orthorhombic scandium oxide fluoride (ScOF) (No. 59)
functional: r2SCAN+rVV10
net spin moment: 0.00 Bohr magnetons per atom

hexagonal arsenic(III) oxide (As4O6) (No. 194)
functional: r2SCAN+rVV10
net spin moment: 0.00 Bohr magnetons per atom

triclinic InCu5Si2Se8 (No. 1), (1-11) surface
functional: r2SCAN
specific surface energy: 0.30 J/m2

tetragonal ReAgCaO5 (No. 129)
functional: HSE06
computed smallest direct gap: 2.65 eV

orthorhombic MgYLi4N3 (No. 21)
functional: r2SCAN
ΔE_f: -0.79 eV atom⁻¹

cubic AgCu4Tb (No. 216)
functional: r2SCAN
modulus of rigidity: 42 GPa
elastic modulus: 113 GPa

cubic AlLaSrSiO6 (No. 216)
functional: r2SCAN
crystal density: 6.05 g/cm3
energy above the lowest-energy combination of other phases: 108 meV per atom
cohesive energy E_c: 6.44 eV atom⁻¹

monoclinic MoTaO5 (No. 12)
functional: r2SCAN+U
average volume per atom: 13.8 Å³/atom

orthorhombic Ga2NiLa2 (No. 63)
functional: r2SCAN
ΔE_f: -0.57 eV atom⁻¹

hexagonal TaBe4NaO7 (No. 186)
functional: r2SCAN
ΔE_f: -2.93 eV atom⁻¹

triclinic InAgSr4Te2O12 (No. 2)
functional: r2SCAN
ΔE_f: -2.12 eV atom⁻¹

trigonal V5MnCoN7 (No. 156), (0001) surface
functional: r2SCAN
specific surface energy: 2.18 J/m2

inverse spinel magnesium indate (No. 74), (103) surface
functional: r2SCAN
specific surface energy: 1.43 J/m2

orthorhombic WFr3AsSe3 (No. 62), (010) surface
functional: r2SCAN
specific surface energy: 0.16 J/m2

double perovskite Sr2AlTaO6 (Fm-3m)
functional: HSE06
computed bandgap: 5.22 eV

YNiO3 (Pnma), (11-2) surface
functional: r2SCAN
valence band maximum below the vacuum level: 5.98 eV

triclinic Pr4Ca3C2Br10 (No. 2)
functional: r2SCAN+rVV10
modulus of rigidity: 13 GPa
elastic modulus: 32 GPa

orthorhombic Al19Ti3Zr2Sc4 (No. 47), (001) surface
functional: r2SCAN
specific surface energy: 1.29 J/m2

LiPt4Sn7 (P-43m)
functional: r2SCAN
bulk modulus B: 101 GPa

trigonal Cu3Ir2 (No. 164)
functional: r2SCAN
bulk modulus B: 227 GPa

NbSbO5 (Cc)
functional: r2SCAN+rVV10
average volume per atom: 11.6 Å³/atom

tetragonal ZnCuLiGeS4 (No. 82)
functional: r2SCAN
bulk modulus B: 63 GPa

orthorhombic HgCa7Sr8O16 (No. 69)
functional: r2SCAN0
crystal density: 4.85 g/cm3
energy above the lowest-energy combination of other phases: 74 meV per atom

orthorhombic AlIrSi (No. 38)
functional: r2SCAN
net spin moment: 0.00 Bohr magnetons per atom